CoCp(CO)2 adsorbed on bare NiSi(010), in the setting Pnma, whose b is the shortest axis (intact molecule, surface coverage 0.89 nm^-2) was studied in r²SCAN+rVV10 (remark: partly dissociated, with a bond stretched by over 18%; the thin slab distorts; the surface is metastable, as it has a lower form), where its largest change in C-H bond length on adsorption equals 0.020 Å.